Calculated properties

Within r²SCAN, ordered Ta0.625Nb0.375 in P4/mmm is found to have a formation energy from the elements of 0.0 eV per atom.
SrCoO3 in C2221 was studied in r2SCAN+U, where its formation energy from the elements equals -1.9 eV per atom.
P4O6Se in P21/c was studied in r2SCAN+rVV10, where its formation energy from the elements equals -1.5 eV per atom.
Within r²SCAN, CsSb2F7 in C2/c is found to have a formation energy from the elements of -2.6 eV per atom.